rev-vdW-DF2//r2SCAN+rVV10 gives the reaction [C6H6N]* + W(CO)6 → [C6H6N]W(CO)5* + CO at a full inhibitor layer of aniline (bound by aniline + OH* → C6H6N* + H2O; 4.5 per nm²) on amorphous Al2O3 with 7.2 OH per nm² (1.11 nm² cell) (remark: not checked against measurements; a structure isn't fully relaxed; from a constrained structure, not a true saddle; one patch of a glass that a learned potential made; the slab has a lower form) an E_TS relative to the separated reactants of 4.74 eV and a barrier height measured from the adsorbed state of 5.05 eV.

rev-vdW-DF2//r2SCAN+rVV10 gives the reaction HfCp(NMe2)3 → C11H22HfN3* + H* (by C-H scission; HfCp(NMe2)3 = (cyclopentadienyl)tris(dimethylamido)hafnium) at a full inhibitor layer of 2,2,6,6-tetramethyl-3,5-heptanedione (enol) (bound by Hthd → C11H19O2* + ½ H2; 1.3 per nm²) on bare Cu(111) (1.48 nm² cell) (remark: not checked against measurements; the inhibitors move aside, over an unknown barrier) an E_TS relative to the separated reactants of 0.32 eV, a barrier height measured from the adsorbed state of 1.10 eV and a shift of the transition-state energy by the inhibitor, inhibited less uninhibited surface, each at its best site of 0.66 eV.

optB88-vdW//r2SCAN+rVV10 predicts that the reaction [C5H4N]* + Hf(NMe2)4 → NMe2* + [C5H4N]Hf(NMe2)3* (Hf(NMe2)4 = tetrakis(dimethylamido)hafnium) at a full inhibitor layer of pyridine (bound by pyridine → C5H4N* + ½ H2; 4.6 per nm²) on clean Mo(110) (1.54 nm² of surface per supercell) (remark: not checked against measurements; a structure isn't fully relaxed; from a constrained structure, not a true saddle) has an E_TS relative to the separated reactants of 3.19 eV and a barrier height measured from the adsorbed state of 4.07 eV.

rev-vdW-DF2//r2SCAN+rVV10 predicts that the reaction O-H* + HfCp2Me2 → O-Hf(C5H5)2Me* + CH4 (HfCp2Me2 = bis(cyclopentadienyl)dimethylhafnium) at a full inhibitor layer of butylphosphonic acid (bound by BuPO3H2 + OH* → PC4H10O3* + H2O; 3.4 per nm²) on amorphous SiO2 surface with an OH density of 4.1 nm⁻² (1.45 nm² of surface per supercell) (remark: not checked against measurements; from a constrained structure, not a true saddle; one patch of a glass that a learned potential made; the slab has a lower form) has an E_TS relative to the separated reactants of 2.93 eV, a barrier height measured from the adsorbed state of 3.70 eV and a shift of the transition-state energy by the inhibitor, inhibited less uninhibited surface, each at its best site of 3.65 eV.

rev-vdW-DF2//r2SCAN+rVV10 predicts that the reaction [C5H7O2]* + Ru(tmm)(CO)3 → [C5H7O2]Ru(tmm)(CO)2* + CO (Ru(tmm)(CO)3 = tricarbonyl(trimethylenemethane)ruthenium) at a full inhibitor layer of acetylacetone (enol) (bound by Hacac + OH* → C5H7O2* + H2O; 3.1 per nm²) on amorphous Ta2O5 surface with an OH density of 4.7 nm⁻² (1.27 nm² of surface per supercell) (remark: not checked against measurements; an unconfirmed saddle; one patch of a glass that a learned potential made; the slab has a lower form) has an E_TS relative to the separated reactants of 1.61 eV and a barrier height measured from the adsorbed state of 2.24 eV.

rev-vdW-DF2//r2SCAN+rVV10 predicts that the reaction Ti(NMe2)4 → C8H23N4Ti* + H* (by C-H scission; Ti(NMe2)4 = tetrakis(dimethylamido)titanium) at a full inhibitor layer of acetylacetone (enol) (bound by Hacac → C5H7O2* + ½ H2; 2.5 per nm²) on bare Ru(0001) (1.57 nm² cell) (remark: not checked against measurements; the inhibitors move aside, over an unknown barrier) has an E_TS relative to the separated reactants of 0.85 eV, a barrier height measured from the adsorbed state of 1.63 eV and a shift of the transition-state energy by the inhibitor, inhibited less uninhibited surface, each at its best site of 3.49 eV.

optB88-vdW//r2SCAN+rVV10 predicts that the reaction MoO2Cl2 → MoO2Cl* + Cl* at a full inhibitor layer of aniline (bound by aniline + OH* → C6H6N* + H2O; 4.2 per nm²) on amorphous HfO2 surface with an OH density of 6.7 nm⁻² (1.19 nm² of surface per supercell) (remark: not checked against measurements; an unconfirmed saddle; one patch of a glass that a learned potential made) has an E_TS relative to the separated reactants of 0.82 eV, a barrier height measured from the adsorbed state of 1.40 eV and a shift of the transition-state energy by the inhibitor, inhibited less uninhibited surface, each at its best site of 2.34 eV.

optB88-vdW//r2SCAN+rVV10 gives the reaction MoCl5 → MoCl4* + Cl* at a full inhibitor layer of diethyl sulfide (bound by Et2S → C2H5S* + C2H5*; 2.7 per nm²) on clean W(110) (1.48 nm² of surface per supercell) (remark: not checked against measurements; from a constrained structure, not a true saddle; the inhibitors move aside, over an unknown barrier) an E_TS relative to the separated reactants of -2.64 eV, a barrier height measured from the adsorbed state of 0.91 eV and a shift of the transition-state energy by the inhibitor, inhibited less uninhibited surface, each at its best site of 3.35 eV.

r2SCAN+rVV10 gives the reaction O-H* + HfCl4 → O-HfCl3* + HCl at a full inhibitor layer of butanal (bound by butanal + H* → C4H9O*; 3.0 per nm²), less one molecule per cell, on hydroxylated m-ZrO2(-111) with 4.5 × 10¹⁴ bridging OH/cm² (1.33 nm² of surface per supercell) (remark: not checked against measurements; from a constrained structure, not a true saddle; the true top may be higher) an E_TS relative to the separated reactants of -2.47 eV, a barrier height measured from the adsorbed state of 0.47 eV and a shift of the transition-state energy by the inhibitor, inhibited less uninhibited surface, each at its best site of -0.11 eV.

rev-vdW-DF2//r2SCAN+rVV10 gives the reaction [CHO2]* + MoCl5 → Cl* + [CHO2]MoCl4* at a full inhibitor layer of HCOOH (bound by HCOOH → CHO2* + ½ H2; 5.6 per nm²) on bare TiN(100) surface (1.78 nm² of surface per supercell) (remark: not checked against measurements; from a constrained structure, not a true saddle) an E_TS relative to the separated reactants of 0.04 eV.

rev-vdW-DF2 on r2SCAN+rVV10 geometries predicts that the reaction Si-O + HF → Si-F + H-O of one molecule with one Si-O bond in porous low-k organosilicate glass (SiCOH) with two methyl groups per three Si atoms (simulated as Si27C18O45H54) (attack at the Si of one SiO3C1 unit, 1.64 Å bond picked for low saddle-point energy, leaving O shared by 2 Si with a bridging angle of 128°) (remark: barely checked against measurements; the glass is a bond-switching model; probably about 0.2 eV too low, to judge by coupled cluster on molecules) has an E_TS (vs. free gas + empty glass) of 0.66 eV and an activation barrier ΔE‡ referenced to the molecule's most stable precursor state at the bond of 0.92 eV.

RPBE//r2SCAN+rVV10 gives the reaction AsH3(g) → AsH2* + H* (dissociative adsorption) at the two atoms of one dimer (bare Si and bare Si) on clean Si(001)-(2×1) with one subsurface P atom just below the reaction site (slab model with a 2.36 nm² lateral cell) (remark: r2SCAN+rVV10 missed its lab check on barriers; a lower path may exist) an E_TS relative to separated reactants of 0.16 eV and an activation energy of the reverse reaction of 2.03 eV.

ωB97M-V//r2SCAN+rVV10 with a CCSD(T) cluster correction predicts that the reaction O-H* + Si2H6 → O-SiH3* + SiH4 on NH2/OH/NH-terminated amorphous Si2N2O (1.7, 3.4 and 3.4 groups/nm², respectively) (1.18 nm² of surface per supercell) (remark: r2SCAN+rVV10 missed its lab check on barriers; its edge-sharing tetrahedra may be unusually reactive; one patch of a glass that a learned potential made; the slab has a lower form) has an E_TS relative to the separated reactants of 1.34 eV.

PBE0-D3(BJ) on r2SCAN+rVV10 geometries gives the reaction Si-N + NH3 → Si-NH2 + H-N of one molecule with one Si-N bond in hydrogenated amorphous SiCN with 39 atomic percent hydrogen (simulated as Si36N22C28H54) (one representative bond, length 1.72 Å, reacting Si center with 2 N and 2 C neighbors, departing N with 3 Si at 113° and 121° relative to the bond) (remark: barely checked against measurements; the glass is a bond-switching model; probably about 0.2 eV too low, to judge by coupled cluster on molecules; the attacked bond doesn't fully break; a higher saddle may lie on the way) an E_TS (vs. free gas + empty glass) of 2.17 eV and an activation barrier ΔE‡ referenced to the molecule's most stable precursor state at the bond of 2.58 eV.

optB88-vdW//r2SCAN+rVV10 predicts that the reaction Hf(NMe2)4 → Hf(NMe2)3* + NMe2* (Hf(NMe2)4 = tetrakis(dimethylamido)hafnium) at a full inhibitor layer of butanethiol (bound by BuSH → C4H9S* + ½ H2; 5.4 per nm²), less one molecule per cell, on bare Pt(111) (1.67 nm² cell) (remark: not checked against measurements; a surface atom is drawn up, over an unknown barrier; an unconfirmed saddle; the inhibitors move aside, over an unknown barrier) has an E_TS relative to the separated reactants of 1.62 eV, a barrier height measured from the adsorbed state of 2.79 eV and a shift of the transition-state energy by the inhibitor, inhibited less uninhibited surface, each at its best site of 4.28 eV.

r2SCAN+rVV10 gives the reaction [C6H5O]* + MoO2Cl2 → Cl* + [C6H5O]MoO2Cl at a full inhibitor layer of phenol (bound by phenol → C6H5O* + H*; 1.7 per nm²) on non-crystalline Si3N4 with 4.3 surface NH2 and 4.3 surface NH per square nanometer (1.16 nm² of surface per supercell) (remark: not checked against measurements; its edge-sharing tetrahedra may be unusually reactive; one patch of a glass that a learned potential made; the slab has a lower form) an E_TS relative to the separated reactants of 0.68 eV, a barrier height measured from the adsorbed state of 2.03 eV, a reaction energy before product desorption, relative to the separated reactants of -0.50 eV and an energy of the separated products relative to the separated reactants of 0.51 eV.

PBE0-D3(BJ) on r2SCAN+rVV10 geometries gives the reaction Si-H + H2O → Si-OH + H2 of one molecule with one Si-H bond in hydrogenated amorphous silicon carbide (SiC:H) with 42% H (modelled as Si40C44H60) (at one 1.48 Å bond picked as typical, with the attacked Si bonded to H at 1.48, C at 1.87, C at 1.89 and C at 1.90 Å, and the leaving H to 1 Si) (remark: barely checked against measurements; the glass is a bond-switching model; other bonds change too; probably about 0.2 eV too low, to judge by coupled cluster on molecules) an E_TS (vs. free gas + empty glass) of 2.40 eV and an activation barrier ΔE‡ referenced to the molecule's most stable precursor state at the bond of 2.70 eV.

rev-vdW-DF2//r2SCAN+rVV10 gives the reaction O-[C3H9Si]* + Ru(EtCp)2 → O-Ru(EtCp)* + [C3H9Si]EtCp (Ru(EtCp)2 = bis(ethylcyclopentadienyl)ruthenium) at a full inhibitor layer of (dimethylamino)trimethylsilane (bound by SiMe3(NMe2) + H* → SiC3H9* + C2H7N; 3.4 per nm²) on Si(100)-(2×1) surface with one OH and one H per dimer and all OH groups aligned on one side of the row (1.18 nm² of surface per supercell) (remark: not checked against measurements; from a constrained structure, not a true saddle) an E_TS relative to the separated reactants of 6.05 eV.

r2SCAN+rVV10 predicts that the reaction SiCl3CH3(g) → SiCl2CH3* + Cl* (dissociative adsorption) at two neighbouring atoms of a step's edge (bare Si and bare Si) on otherwise H-covered 4H-SiC(000-1) with bilayer steps (2.62 nm² cell) (remark: this method missed its lab check on barriers; a barrierless path may exist; a higher saddle may lie on the way; a spin crossing wasn't calculated; a structure isn't fully relaxed; its electronic state is in doubt) has an E_TS relative to separated reactants of 0.06 eV.

HSE06-D3(BJ)//r2SCAN+rVV10 gives the reaction O-H* + MoCl5 → O-MoCl4* + HCl at a full inhibitor layer of aniline (bound by aniline + OH* → C6H6N* + H2O; 2.7 per nm²), less one molecule per cell, on amorphous TiO2 surface with an OH density of 4.1 nm⁻² (1.46 nm² of surface per supercell) (remark: not checked against measurements; from a constrained structure, not a true saddle; one patch of a glass that a learned potential made; the products lie above the transition state) an E_TS relative to the separated reactants of -1.63 eV and a shift of the transition-state energy by the inhibitor, inhibited less uninhibited surface, each at its best site of -0.51 eV.

optB88-vdW//r2SCAN+rVV10 predicts that the reaction [C6H5N]H* + Hf(NMe2)4 → [C6H5N]Hf(NMe2)3* + HNMe2 (Hf(NMe2)4 = tetrakis(dimethylamido)hafnium) at a full inhibitor layer of aniline (bound by aniline → C6H6N* + ½ H2; 2.0 per nm²) on clean Co(0001) (1.47 nm² of surface per supercell) (remark: not checked against measurements; an unconfirmed saddle) has an E_TS relative to the separated reactants of -0.43 eV and a barrier height measured from the adsorbed state of 0.86 eV.

rev-vdW-DF2//r2SCAN+rVV10 predicts that the reaction O-H* + MoOF4 → O-MoOF3* + HF on native copper oxide modeled as Cu2O(100) with 5.6 bridging OH nm⁻² (1.43 nm² of surface per supercell) (remark: r2SCAN+rVV10 missed its lab check on barriers; a lower path may exist) has an E_TS relative to the separated reactants of -0.54 eV.

rev-vdW-DF2 on r2SCAN+rVV10 geometries gives the reaction Si-H + NH3 → Si-NH2 + H2 of one molecule with one Si-H bond in amorphous SiN:H containing 20 at.% hydrogen (modeled as Si44N62H26) (for one representative 1.48 Å bond, attacked Si with Si–H 1.48 Å and Si–N 1.71, 1.75 and 1.75 Å, leaving H bonded to 1 Si) (remark: barely checked against measurements; the glass is a bond-switching model; probably about 0.2 eV too low, to judge by coupled cluster on molecules; the highest of 2 saddles) an E_TS (vs. free gas + empty glass) of 1.90 eV and an activation barrier ΔE‡ referenced to the molecule's most stable precursor state at the bond of 1.90 eV.